Calculated properties

Compound & Symmetry & Case & Method & Result \\
\hline
Ge$_{6}$SSe$_{3}$Te$_{2}$ & P3m1, trigonal & (0001) plane strained biaxially by +2% & HSE06 & calculated minimum direct band gap 0.890 eV; elastic strain energy 5.518 meV/atom; mean biaxial stress (tension positive) 1.925 GPa \\
CsGaCdCl$_{6}$ & P312, trigonal & - & r2SCAN0 & calculated minimum direct band gap 6.132 eV \\
SnSi7 & P-4m2 & - & r2SCAN & calculated minimum direct band gap 0.526 eV \\
Ge3As2Sb & C2/m & +3% biaxial strain in the (001) plane & HSE06+D3 & calculated minimum direct band gap 0.784 eV; elastic strain energy 11.02 meV/atom; mean biaxial stress (tension positive) 2.263 GPa \\